Simulation summary

Task: estimate the GGA-PBEsol result for MgPbHfTiO₆ (F4̄3m, No. 216).
Answer: volume 13 Å³/atom

Q: What does LAK give for Pb₂HfZrO₆ (Fm3̄m, No. 225)?
A: The calculated band gap is 3.1 eV.

Task: estimate the GGA-PBE result for GaAlBi₂ (P4̄m2, No. 115) (under uniaxial strain of -1% in the [001] direction).
Answer: lattice constant a 4.581 Å, lattice constant c 6.357 Å, density 6.405 g/cm³, mean distance to the nearest neighbour 2.787 Å, shortest distance from Bi to its first shell of neighbours 2.786 Å and longest distance from Bi to its first shell of neighbours 2.790 Å

Q: What does GGA-PBE give for LiGdOS (P4/nmm, No. 129) (+1% (001) biaxial strain, out-of-plane dimension fixed)?
A: The largest spin moment on one atom is 6.771 μB, the energy relative to the unstrained cell is 1.608 meV/atom and the mean in-plane stress, positive in tension is 1.847 GPa.

Task: estimate the GGA-PBEsol result for a two-dimensional crystal of gallium telluride.
Answer: hole mass (harmonic mean over directions) 0.335 m_e

Task: estimate the HSE result for HP3-silicon disulfide (in the unit cell of GeS₂).
Answer: calculated band gap 4.0 eV

Q: What does GGA-PBEsol give for a two-dimensional crystal of Hf₂TiS₃Se₃ (in the unit cell of Hf₂ZrS₃Se₃)?
A: The ionization energy is 5.9 eV.

Task: estimate the GGA-PBE result for W₃Mo₅N₈ (P3m1, No. 156) (P = 6 GPa).
Answer: calculated band gap 0.0 eV

Task: estimate the HSE06@PBE result for NaLiBi2Se4 (P4mm).
Answer: calculated smallest direct gap 0.462 eV

Q: What does MACE-MPA-0 (machine-learned potential) give for Al₂CoCu (P4/mmm, No. 123) (under uniaxial strain of +2.4% in the [110] direction)?
A: The lowest optical phonon at the zone centre (negative if imaginary) is 122.6 cm⁻¹.

Q: What does GGA-PBEsol give for Ga₂Al₂SbAs₃ (Fmm2, No. 42) (under +3.6% shear between [001] and [010])?
A: The calculated band gap is 0.5 eV.

Q: What does GGA-PBE give for anti-NiAs-type niobium nitride (under uniaxial strain of +0.8% in the [0001] direction)?
A: The lowest optical phonon at the zone centre (negative if imaginary) is 165.5 cm⁻¹.

Q: What does optB88-vdW give for SnPtSe₄ (P3̄m1, No. 164)?
A: The volume is 24 Å³/atom.

Q: What does GGA-PBE give for Co₃CdN (Pm3̄m, No. 221)?
A: The formation energy is 0.0 eV/atom.

Task: estimate the GGA-PBE result for MnCoCuPb (F4̄3m, No. 216).
Answer: density of states within about 0.2 eV of the Fermi level 0.888 states/eV per atom, mean Fermi velocity 3.419 10⁵ m/s, spin polarisation near the Fermi level -41.34 % and largest spin moment on one atom 3.447 μB

Task: estimate the GGA-PBE result for K₆TaNbO₁₆ (C2, No. 5).
Answer: volume 16 Å³/atom